{"compound": "interstitial H near the interface of amorphous Al2O3 on SnO(001)", "system": "amorphous Al₂O₃ layer, 4.9 Å away from interface 2, bonded to 1 oxygen when the charge is +1 and to 2 aluminum when it is -1", "method": "HSE06+D3(BJ)", "remark": "one site in one model; one charge is only metastable; its depth differs with its charge; this method missed its lab check", "thermodynamic charge transition level ε(+1/-1) referenced to the SnO valence band maximum [eV]": 0.34, "Ec − E(+1/-1), SnO [eV]": -0.09, "(+1/-1) charge transition level above the a-Al₂O₃ VBM [eV]": 3.70, "trap depth below the conduction band of amorphous Al₂O₃, +1/-1 transition [eV]": 1.74, "thermodynamic charge transition level ε(0/-1) referenced to the SnO valence band maximum [eV]": -1.04, "Ec − E(0/-1), SnO [eV]": 1.28}